According to DFT (r2SCAN), the Cl_C–Sc_Si pair in 4H-SiC (4H polytype, charge +2, on the C site with 4 Si at 1.89 Å and the Si site with 4 C at 1.88 to 1.89 Å) (remark: such values missed their lab check) has an initial-state C 1s core-level binding-energy shift relative to the perfect crystal, averaged over 3 atoms 2.4 Å from the defect center of -0.26 eV, an initial-state Si 2p core-level binding-energy shift relative to the perfect crystal, averaged over 3 atoms 3.0 Å from the defect center of 1.70 eV, an initial-state C 1s core-level binding-energy shift relative to the perfect crystal, averaged over 4 atoms 3.4 Å from the defect center of 1.02 eV, a C 1s XPS binding energy shift from the pristine host (initial-state approximation, one atom 3.6 Å away from the defect center) of 1.38 eV, an initial-state Si 2p core-level binding-energy shift relative to the perfect crystal, averaged over 3 atoms 3.6 Å from the defect center of 0.54 eV and an initial-state C 1s core-level binding-energy shift relative to the perfect crystal, averaged over 3 atoms 4.3 Å from the defect center of 1.09 eV.